DFT results

Q: What does DFT-HSE06 give for a Nb-for-In substitution in hexagonal yttrium indium oxide (YInO3) (P63cm, hexagonal) (1 in every 6 substituted)?
A: The substitution energy is -1.90 eV.

Task: estimate the revTPSS result for a Ga-for-Cd substitution in cubic BeCd3Te4 (P-43m, cubic) (1 in every 12 substituted) (remark: doubtful: it includes the strain energy of another functional's geometry).
Answer: substitution energy 0.98 eV

Task: estimate the DFT-r2SCAN result for a Ti-for-Mg substitution in post-perovskite magnesium metagermanate (Cmcm, orthorhombic) (1 in every 6 substituted).
Answer: substitution energy 1.60 eV

Task: estimate the PET-OMAD-S (machine-learned potential) result for an Al-for-Ge substitution (site 6 of 8) in triclinic SnGe8Si3 (P1, triclinic) (1 in every 16 substituted).
Answer: substitution energy 0.33 eV

Task: estimate the DFT-PBEsol result for a Mo-for-vanadium substitution in B2 VRu (Pm-3m, cubic) (1 in every 16 substituted).
Answer: substitution energy 0.90 eV

Q: What does r²SCAN+SOC give for a Ge-for-C substitution (site 6 of 6) in trigonal Ta2NbSi3C6 (P3m1, trigonal) (1 in every 24 substituted)?
A: The substitution energy is 3.02 eV.

Task: estimate the r²SCAN+rVV10 result for a Co-for-Mg substitution in wurtzite-derived Mg2PN3 (1 in every 12 substituted).
Answer: substitution energy 2.81 eV

Task: estimate the DFT-r2SCAN result for an Al-for-Zn substitution (site 4 of 4) in monoclinic MgZn2O3 (Pm, monoclinic) (1 in every 16 substituted).
Answer: substitution energy -2.74 eV